First-principles data

r2SCAN+rVV10 predicts that HfO2:La (Pca2₁, 6.25% cation-site substitution, 1.56% of O sites vacant for charge balance) (epitaxial constraint: polar phase (111), biaxial strain +3%, orientation of lowest energy for this phase, 1 SQS, Hf30La2O63) has an effective coordination number of La of 6.6, a mean bond length around La of 2.413 Å, an effective coordination number of Hf of 6.4, a mean bond length around Hf of 2.135 Å, an effective coordination number of O of 3.2 and a mean bond length around O of 2.143 Å.